According to r2SCAN, Hf3S2Se3Te (P3m1) (-0.8% biaxial strain in the (0001) plane) has a density of states within about 0.2 eV of the Fermi level of 0.171 states/eV per atom. At the r2SCAN level, Co4Mn3NiB4 (Amm2, No. 38) (remark: doubtful) shows a formation energy of -0.27 eV per atom. According to WC, half-Heusler LiCdSb has a calculated band gap of 0.17 eV. According to LDA, ordered Ta0.25Nb0.75Ru (Imm2, No. 44) has a density of states within about 0.4 eV of the Fermi level of 0.952 states/eV per atom. According to GFN1-xTB (tight binding), ordered Ge0.125Si0.875 (P-43m, No. 215) (uniaxial ε_[111] = +2.4%, ε_⊥ = 0) has an energy relative to the unstrained cell of 5.935 meV/atom and a uniaxial stress, positive in tension of 3.465 GPa. At the r2SCAN level, TiO2 (Fd-3m) shows a mean electronic relative permittivity of 2.985, a long-wavelength refractive index (mean over directions) of 1.728 and a birefringence (extraordinary less ordinary index) of 0.000. When TiO2 (phase not stated) is measured, the refractive index is 2.853 (single crystal, at 435.8 nm, 298 K) and the size of the birefringence is 0.287 (single crystal). When TiO2 (rutile, P42/mnm) is measured, the electronic permittivity is 7.37 (weighted mean over directions). According to r²SCANh, ScBiS3 (R3c, No. 161) (uniaxial ε_[1-100] = +1.6%, ε_⊥ = 0) has a calculated band gap of 2.50 eV. According to rVV10, Hf3IrAl3Si2 (P-62m, No. 189) has a volume of 16.9 Å³ per atom. At the PBEsol level, ordered Ba0.5Sr0.5Zn2 (Immm, No. 71) shows a formation energy of -0.17 eV per atom. At the r2SCAN level, ordered Mg0.6Zn0.4O (I4/mmm, No. 139) (+5.4% [001]/[100] shear strain) shows a mean distance to the nearest neighbour of 2.098 Å, a shortest distance from O to its first shell of neighbours of 2.081 Å and a longest distance from O to its first shell of neighbours of 2.159 Å. According to PET-OMAD-S (machine-learned potential), Zr2O (P-3m1, No. 164) has a shear modulus (Hill average) of 80.33 GPa, a Young's modulus (Hill average) of 206.5 GPa, an elastic constant C11 of 279.5 GPa, an elastic constant C12 of 84.02 GPa, an elastic constant C13 of 109.6 GPa and an elastic constant C33 of 276.8 GPa. According to PET-OMAD-S (machine-learned potential), TaNb5C3 (Cm) has a bulk modulus of 230 GPa.